| Formula | Space group | Functional | ρ [g cm⁻³] | Mean nearest-neighbor separation [Å] | Lattice constant a [Å] | c [Å] | Mean distance between the potassium site and the 6 closest atoms [Å] |
|---|---|---|---|---|---|---|---|
| KBrCl2 | P63/mmc | DFT (r2SCAN) | 1.961 | 2.600 | 5.016 | 14.76 | 3.165 |